Simulation summary

| crystal | case | functional | remark | result |
|---|---|---|---|---|
| clean W(110) | reaction OctSH → C8H17S* + H* (by S-H scission; OctSH = 1-octanethiol), simulation cell cross-section 1.48 nm² | r2SCAN+rVV10 | crowded by its periodic images | dTS(S–H) of the bond cleaved in the reaction 1.43 Å; lower bound on ν_imag of the transition state 34 cm^-1; zero-point correction to the TS energy referenced to the separated reactants -0.06 eV |
| bare Ru(0001) | reaction MeSH → CH3S* + H* (MeSH = methanethiol), 1.01 nm² cell | r2SCAN+rVV10 | - | dTS(S–H) of the bond cleaved in the reaction 1.43 Å; lower bound on ν_imag of the transition state 128 cm^-1 |
| bare TiN(100) | reaction BuSH → SBu* + H* (by S-H scission, on the surface's metal atoms; BuSH = butanethiol), 1.16 nm² cell | r2SCAN+rVV10 | a structure isn't fully relaxed | dTS(S–H) of the bond cleaved in the reaction 1.78 Å; lower bound on ν_imag of the transition state 1014 cm^-1; zero-point correction to the TS energy referenced to the separated reactants -0.14 eV |